DFT results

| Formula | Case | Theory | Remark | Result |
|---|---|---|---|---|
| Ga-Zn-O in the amorphous phase (Ga:Zn at. ratio 2:1) | Ga atom (neighbours O at 1.81, 1.81, 1.82 and 2.00 Å; nearest metal Ga at 2.76 Å; 2.07 Å from the defect) at an O vacancy (charge +2; the missing O was bonded to 2 Ga and 1 Zn; nearest metals Ga at 2.1 Å, Zn at 2.1 Å, Ga at 2.5 Å, Zn at 2.8 Å and Ga at 3.1 Å) | r2SCAN | such values missed their lab check; a learned potential made the glass; includes a lasting rearrangement of the glass | ⁷¹Ga QCC (C_Q) 40.8 MHz; quadrupole asymmetry parameter η 0.39 |
| Ga-Zn-O in the amorphous phase (Ga:Zn at. ratio 5:1) | Ga atom (bonded to 5 O; to 4 O without the defect; 2.72 Å from the defect) at interstitial H (charge -1; as a hydroxyl; nearest metals Ga at 2.3 Å, Ga at 2.4 Å, Ga at 2.6 Å, Ga at 2.7 Å and Zn at 3.1 Å) | HSE06 on r²SCAN geometries | such values missed their lab check; a learned potential made the glass; metals trap two of the electrons | ⁷¹Ga QCC (C_Q) -14.6 MHz |
| amorphous In-Ga oxide (In:Ga = 1:5) | Ga atom (bonded to 4 O; 2.70 Å from the defect) at interstitial H (charge +1; as a hydroxyl; nearest metals Ga at 2.4 Å, In at 2.6 Å, Ga at 2.7 Å, Ga at 2.9 Å and Ga at 3.0 Å) | LAK on r²SCAN geometries | such values missed their lab check; a learned potential made the glass | ⁷¹Ga QCC (C_Q) 14.3 MHz |
| amorphous In-Ga oxide (In:Ga = 1:2) | Ga atom (bonded to 4 O; 3.67 Å from the defect) at interstitial H (charge -1; as H on metal; nearest metals Ga at 1.5 Å, Ga at 2.8 Å, Ga at 3.0 Å, Ga at 3.3 Å and In at 3.4 Å) | HSE06 on r²SCAN geometries | such values missed their lab check; a learned potential made the glass; usually not the lowest form at this charge | ⁷¹Ga QCC (C_Q) 8.1 MHz |